Calculated properties

formula	case	method	remark	E_b,F (positive if bound) w.r.t. interstitial F 8.8 Å into Si0.5Ge0.5 at E_F = E_V(Si0.5Ge0.5) [eV]	ΔE_b (positive if bound) with respect to F_i 8.8 Å deep in the Si0.5Ge0.5, E_F at midgap(Si0.5Ge0.5) [eV]	energy to release F into an interstitial site 8.8 Å into Si0.5Ge0.5, Fermi level at the Si0.5Ge0.5 conduction-band minimum [eV]
Si_2Ge≡Ge• dangling bond with added F, near the SiO2/relaxed Si0.5Ge0.5(001) interface	at a depth of 0.6 Å in the Si0.5Ge0.5 from interface 2	r2SCAN meta-GGA	one site in one model; the site was built around H, so may be tight; a lower structure may be missing; not checked against measurements	1.61	1.80	1.20